DFT results

rhombohedral COTi₂ (space group R3̄m), +1% (112̄0) biaxial strain by MACE-MPA-0 (machine-learned potential) -> energy relative to the unstrained cell 2.635 meV/atom, mean in-plane stress, positive in tension 4.082 GPa
trigonal AlInN₃Sc (space group P3m1), +2% biaxial (0001) strain at constant perpendicular cell length by DFT-PBEsol -> energy relative to the unstrained cell 13.33 meV/atom, mean in-plane stress, positive in tension 9.825 GPa
cubic Mg₄O₈SiSn (space group F4̄3m), +3% biaxial (001) strain at constant perpendicular cell length by rigid-ion Morse (force field) -> energy relative to the unstrained cell 17.26 meV/atom, mean in-plane stress, positive in tension 7.745 GPa
monoclinic AlGa₂N₄Sc (space group Pm), +1.8% shear, axes [001] and [100] by PET-OMat-S (machine-learned potential) -> energy relative to the unstrained cell 1.041 meV/atom, shear stress 1.482 GPa